First-principles data

With a learned potential, which relaxed it where DFT didn't, we obtain for CaYAl2Si2 (#194) a volume V from ML-potential-only geometry optimization of 20.69 Å^3/atom, a ML-potential formation energy at its own relaxed geometry of -0.497 eV atom⁻¹ and an E_hull (ML potential only, no DFT relaxation) of 39 meV per atom.
Calculations on Sc2Mo2AlC2N (#194) with r2SCAN yield an average volume per atom of 12.4 Å^3/atom.
Calculations on tellurium(IV) oxide (#62) with r2SCAN+rVV10 yield a frequency of the softest optical mode at the Brillouin-zone center of 11 cm-1 and a highest optical phonon frequency for q → 0 including the nonanalytic term of 807 cm-1.
With r2SCAN, we obtain for SmH2Cl (R-3m) a mass density of 5.42 g/cm3 and an energy above the lowest-energy combination of other phases of 152 meV per atom.
With vdW-DF-cx, we obtain for Na2BaTeCl2 (#164) an average volume per atom of 28.5 Å^3/atom.
Calculations on Nd2CoAlO6 (#14) with r2SCAN+U yield a mass density of 7.33 g/cm3 and an energy above the lowest-energy combination of other phases of -6 meV per atom.
Calculations on CoCu (#123) with r2SCAN yield a mass density of 9.04 g/cm3, an energy above the lowest-energy combination of other phases of 148 meV per atom, a cohesive energy Ec of 4.16 eV atom⁻¹ and an electronic density of states at the Fermi level N(EF) of 0.43 per eV per atom.
With r2SCAN+rVV10, we obtain for Li3InTe2I2 (#166) a frequency of the lowest-lying optical mode of 34 cm-1 and a highest optical phonon frequency for q → 0 including the nonanalytic term of 308 cm-1.